[r2SCAN+U fit to orders, Monte Carlo] perovskite sodium trifluoromanganate: T_N from exchange constants fitted to spin-configuration energies = 62 K [measured: Néel temperature 66.7 K (magnetic susceptibility)]
[DFT-HSE06] CuBeGaSe3 (Cm): formation enthalpy = -0.71 eV/atom
[DFT-PBE] monoclinic U3Rb3Se2S4 (C2/m, no. 12): volume = 29.1 Å³ per atom
[r2SCAN+rVV10] rhombohedral ScTlSe2 (R-3m, no. 166): formation enthalpy = -1.46 eV/atom
[r2SCAN+U] NiF3 (P2/m): crystallographic density Dx = 3.52 g cm⁻³, energy relative to the most stable decomposition products = 58 meV per atom, DOS at the Fermi level = 0.08 per eV per atom
[DFT-r2SCAN] orthorhombic Ag3Cu2LaH2 (Cmmm, no. 65): formation enthalpy = -0.10 eV/atom
[DFT-r2SCAN] tetragonal TcLaGe (P4/nmm, no. 129): net magnetic moment μ = 0.00 Bohr magnetons per atom
[r2SCANh] rhombohedral HgHfB2O6 (R-3, no. 148): volume = 11.2 Å³ per atom